DFT results

Compound & Symmetry & Method & Remark & Result \\
\hline
monoclinic Ag$_{3}$Ni$_{2}$O$_{6}$Pt & C2/m & PET-OMat-S (machine-learned potential) & - & Hill shear modulus 41.78 GPa; VRH-averaged elastic modulus E 112.7 GPa; isotropic Poisson ratio (VRH) 0.348; polycrystalline longitudinal elastic wave velocity v$_{l}$ 4.748 km/s; isotropic aggregate V$_{S}$ 2.290 km/s; θ$_{D}$ from the mean sound velocity 328.4 K \\
monoclinic HO$_{2}$Yb & - & DFT-PBEsol & - & Hill shear modulus 68.40 GPa; VRH-averaged elastic modulus E 174.5 GPa; isotropic Poisson ratio (VRH) 0.276; polycrystalline longitudinal elastic wave velocity v$_{l}$ 5.104 km/s; isotropic aggregate V$_{S}$ 2.839 km/s; θ$_{D}$ from the mean sound velocity 435.8 K \\
CoPtNi3Cu2Al7 & Amm2 & PET-OMat-S (machine-learned potential) & - & Hill shear modulus 58.79 GPa; VRH-averaged elastic modulus E 156.0 GPa; highest phonon frequency at q = 0 for the cell used in the calculation 352.6 cm⁻¹; mixing enthalpy with respect to Amm2 Co$_{2}$Ni$_{3}$Cu$_{2}$Al$_{7}$ and Amm2 Pt$_{2}$Ni$_{3}$Cu$_{2}$Al$_{7}$ 3.174 meV per atom; isotropic Poisson ratio (VRH) 0.327; polycrystalline longitudinal elastic wave velocity v$_{l}$ 5.735 km/s \\
Fe2CrCSn & P4/mmm & MACE-MPA-0 (machine-learned potential) & - & Hill shear modulus 86.26 GPa; VRH-averaged elastic modulus E 218.6 GPa; second-order elastic constant C$_{11}$ 320.8 GPa; second-order elastic constant C$_{12}$ 115.2 GPa; second-order elastic constant C$_{13}$ 71.85 GPa; second-order elastic constant C$_{33}$ 264.9 GPa \\
orthorhombic TaTiW$_{2}$ & Imm2 & EAM (force field) & - & Hill shear modulus 97.41 GPa; VRH-averaged elastic modulus E 252.5 GPa; isotropic Poisson ratio (VRH) 0.296; polycrystalline longitudinal elastic wave velocity v$_{l}$ 4.773 km/s; isotropic aggregate V$_{S}$ 2.568 km/s; θ$_{D}$ from the mean sound velocity 333.5 K \\
orthorhombic AgCs$_{2}$CuO$_{2}$ & Fmmm & DFT-PBEsol & - & Hill shear modulus 9.05 GPa; VRH-averaged elastic modulus E 24.28 GPa; highest phonon frequency at q = 0 for the cell used in the calculation 610.8 cm⁻¹; mixing enthalpy with respect to I4/mmm CsAgO and I4/mmm CsCuO -6.259 meV per atom; isotropic Poisson ratio (VRH) 0.341; polycrystalline longitudinal elastic wave velocity v$_{l}$ 2.687 km/s \\
Zr2TiNi & P4mm & EAM (force field) & doubtful: it relaxed to a cell whose proportions differ from the given one's by over 8% & Hill shear modulus 38.38 GPa; VRH-averaged elastic modulus E 103.2 GPa; second-order elastic constant C$_{11}$ 139.6 GPa; second-order elastic constant C$_{12}$ 88.43 GPa; second-order elastic constant C$_{13}$ 101.7 GPa; second-order elastic constant C$_{33}$ 128.3 GPa \\
rhombohedral CdGaSbSe & R3m & DFT-PBEsol & - & Hill shear modulus 23.45 GPa; VRH-averaged elastic modulus E 61.04 GPa; second-order elastic constant C$_{11}$ 87.37 GPa; second-order elastic constant C$_{12}$ 34.13 GPa; second-order elastic constant C$_{13}$ 30.16 GPa; second-order elastic constant C$_{33}$ 98.29 GPa \\
tetragonal SiTi$_{8}$ & I4/mmm & PET-OMat-S (machine-learned potential) & - & Hill shear modulus 35.16 GPa; VRH-averaged elastic modulus E 95.68 GPa; second-order elastic constant C$_{11}$ 167.6 GPa; second-order elastic constant C$_{12}$ 84.35 GPa; second-order elastic constant C$_{13}$ 90.92 GPa; second-order elastic constant C$_{33}$ 161.2 GPa \\
trigonal BrSbTe & P3m1 & r2SCAN+D3(BJ) & - & Hill shear modulus 13.76 GPa; VRH-averaged elastic modulus E 34.47 GPa; second-order elastic constant C$_{11}$ 58.31 GPa; second-order elastic constant C$_{12}$ 15.79 GPa; second-order elastic constant C$_{13}$ 11.98 GPa; second-order elastic constant C$_{33}$ 27.72 GPa \\
Ta3WMo & C2/m & EAM (force field) & - & Hill shear modulus 90.06 GPa; VRH-averaged elastic modulus E 237.8 GPa; isotropic Poisson ratio (VRH) 0.320; polycrystalline longitudinal elastic wave velocity v$_{l}$ 4.608 km/s; isotropic aggregate V$_{S}$ 2.369 km/s; θ$_{D}$ from the mean sound velocity 307.0 K \\
orthorhombic AsLi$_{2}$PSr$_{2}$ & Pmc2$_{1}$ & PET-OMAD-S (machine-learned potential) & - & Hill shear modulus 28.66 GPa; VRH-averaged elastic modulus E 69.62 GPa; highest phonon frequency at q = 0 for the cell used in the calculation 366.7 cm⁻¹; mixing enthalpy with respect to Pnma LiSrAs and Pnma LiSrP 2.722 meV per atom; isotropic Poisson ratio (VRH) 0.215; polycrystalline longitudinal elastic wave velocity v$_{l}$ 4.583 km/s \\
Hf3Zr4TaN8 & P3m1 & PET-OMat-S (machine-learned potential) & - & Hill shear modulus 142.2 GPa; VRH-averaged elastic modulus E 358.3 GPa; second-order elastic constant C$_{11}$ 462.7 GPa; second-order elastic constant C$_{12}$ 144.4 GPa; second-order elastic constant C$_{13}$ 134.4 GPa; second-order elastic constant C$_{33}$ 483.1 GPa \\
monoclinic AgAu$_{4}$In & C2 & SevenNet-l3i5 (machine-learned potential) & - & Hill shear modulus 9.76 GPa; VRH-averaged elastic modulus E 28.39 GPa; highest phonon frequency at q = 0 for the cell used in the calculation 122.2 cm⁻¹; mixing enthalpy with respect to R32 Ag$_{5}$In and R32 Au$_{5}$In -27.41 meV per atom; isotropic Poisson ratio (VRH) 0.454; polycrystalline longitudinal elastic wave velocity v$_{l}$ 2.790 km/s \\
tetragonal BiLiSr & P4/nmm & AM05 & - & Hill shear modulus 22.12 GPa; VRH-averaged elastic modulus E 53.34 GPa; second-order elastic constant C$_{11}$ 67.86 GPa; second-order elastic constant C$_{12}$ 11.57 GPa; second-order elastic constant C$_{13}$ 19.20 GPa; second-order elastic constant C$_{33}$ 40.63 GPa \\
orthorhombic Ca$_{3}$Zn$_{4}$ & Immm & MACE-MPA-0 (machine-learned potential) & - & Hill shear modulus 17.59 GPa; VRH-averaged elastic modulus E 44.79 GPa; isotropic Poisson ratio (VRH) 0.273; polycrystalline longitudinal elastic wave velocity v$_{l}$ 3.915 km/s; isotropic aggregate V$_{S}$ 2.188 km/s; θ$_{D}$ from the mean sound velocity 249.2 K \\
tetragonal Sb$_{2}$Sc$_{2}$YZr & I4mm & MACE-MPA-0 (machine-learned potential) & - & Hill shear modulus 38.27 GPa; VRH-averaged elastic modulus E 97.89 GPa; second-order elastic constant C$_{11}$ 98.31 GPa; second-order elastic constant C$_{12}$ 54.77 GPa; second-order elastic constant C$_{13}$ 54.76 GPa; second-order elastic constant C$_{33}$ 151.1 GPa \\
orthorhombic CoMoRh$_{4}$RuTa & Amm2 & MACE-MPA-0 (machine-learned potential) & - & Hill shear modulus 131.4 GPa; VRH-averaged elastic modulus E 342.0 GPa; highest phonon frequency at q = 0 for the cell used in the calculation 235.1 cm⁻¹; mixing enthalpy with respect to Amm2 TaMoRuCo$_{5}$ and Amm2 TaMoRuRh$_{5}$ 6.169 meV per atom; isotropic Poisson ratio (VRH) 0.302; polycrystalline longitudinal elastic wave velocity v$_{l}$ 6.105 km/s \\
orthorhombic NiPtTa$_{5}$Ti & Pmm2 & PET-OMat-S (machine-learned potential) & - & Hill shear modulus 77.60 GPa; VRH-averaged elastic modulus E 205.1 GPa; highest phonon frequency at q = 0 for the cell used in the calculation 307.6 cm⁻¹; mixing enthalpy with respect to P$\bar{4}$m2 TiTa$_{5}$Pt$_{2}$ and P$\bar{4}$m2 TiTa$_{5}$Ni$_{2}$ 9.450 meV per atom; isotropic Poisson ratio (VRH) 0.321; polycrystalline longitudinal elastic wave velocity v$_{l}$ 4.437 km/s \\
wolframite-type MgMoO4 & P2/c & PET-OMat-S (machine-learned potential) & - & Hill shear modulus 42.97 GPa; VRH-averaged elastic modulus E 115.8 GPa; isotropic Poisson ratio (VRH) 0.347 \\
PoBiBr & P3m1 & PET-MAD-S 1.6+D3(BJ) (machine-learned potential) & - & Hill shear modulus 12.03 GPa; VRH-averaged elastic modulus E 30.95 GPa; second-order elastic constant C$_{11}$ 47.85 GPa; second-order elastic constant C$_{12}$ 15.37 GPa; second-order elastic constant C$_{13}$ 16.73 GPa; second-order elastic constant C$_{33}$ 29.06 GPa \\
tetragonal MgPt$_{2}$Sc$_{2}$ & P4/mbm & PET-OMAD-S (machine-learned potential) & - & Hill shear modulus 34.95 GPa; VRH-averaged elastic modulus E 94.70 GPa; second-order elastic constant C$_{11}$ 147.4 GPa; second-order elastic constant C$_{12}$ 89.99 GPa; second-order elastic constant C$_{13}$ 93.98 GPa; second-order elastic constant C$_{33}$ 129.2 GPa \\
tetragonal Al$_{2}$Hf$_{3}$In$_{2}$Ti & I4mm & PET-OMAD-S (machine-learned potential) & - & Hill shear modulus 55.04 GPa; VRH-averaged elastic modulus E 140.3 GPa; highest phonon frequency at q = 0 for the cell used in the calculation 326.6 cm⁻¹; mixing enthalpy with respect to P4/mmm Ti$_{2}$InAl and P4/mmm Hf$_{2}$InAl 7.804 meV per atom; isotropic Poisson ratio (VRH) 0.274; polycrystalline longitudinal elastic wave velocity v$_{l}$ 4.323 km/s \\
monoclinic Cd$_{8}$MgS$_{2}$Se$_{4}$SnTe$_{4}$ & P2/m & PET-OMat-S (machine-learned potential) & - & Hill shear modulus 23.28 GPa; VRH-averaged elastic modulus E 59.65 GPa; highest phonon frequency at q = 0 for the cell used in the calculation 216.9 cm⁻¹; isotropic Poisson ratio (VRH) 0.281; polycrystalline longitudinal elastic wave velocity v$_{l}$ 3.485 km/s; isotropic aggregate V$_{S}$ 1.923 km/s \\